compound; system; functional; remark; result
clean TiN(100) surface; "reaction [C6H6N]* + RuCp2 → C5H5* + [C6H6N]Ru(C5H5) (RuCp2 = bis(cyclopentadienyl)ruthenium) at a full inhibitor layer of aniline (bound by aniline → C6H6N* + ½ H2; 4.5 per nm²), less one molecule per cell,, surface cell area 1.78 nm², p = 10 Pa"; transition-state theory on r2SCAN+rVV10; "not checked against measurements; from a constrained structure, not a true saddle; with estimated vibrations"; "log10 of the attempt frequency for reaction from the adsorbed state in s⁻¹ at 250 °C 12.8; log k (base 10, k in s⁻¹) for the surface reaction from the adsorbed state at 250 °C -36.5"
clean Mo(110); "reaction [C4H9O3P]H* + MoCl5 → [C4H9O3P]MoCl4* + HCl at a full inhibitor layer of butylphosphonic acid (bound by BuPO3H2 → PC4H10O3* + ½ H2; 5.9 per nm²), less one molecule per cell,, surface cell area 1.54 nm², p = 10 Pa"; transition-state theory on r2SCAN+rVV10; "not checked against measurements; each molecule is taken to wait as the bound ion; from a constrained structure, not a true saddle; the adsorbed precursor is ionized, so this holds only at about one per cell; the reference layer relaxed to a lower form; with estimated vibrations"; "log10 of the attempt frequency for reaction from the adsorbed state in s⁻¹ at 400 °C 12.0; log k (base 10, k in s⁻¹) for the surface reaction from the adsorbed state at 400 °C -6.8"